First-principles data

crystal	case	method	remark	infrared band strength per cell for out-of-plane polarisation [km/mol]
α-cristobalite SiO2(101) with 4.9 single silanols per nm²	band of the C-C stretch of CH3 bonded to C (mixed with the C-C stretch of CH2 bonded to C and Si; one mode per cell) at the reacting site after the step O-H* + Si(nPr)(OMe)3 → O-Si(nPr)(OMe)2* + MeOH, 1.6 nm² cell	rev-vdW-DF2	not checked against measurements; the product may have lower forms	0.5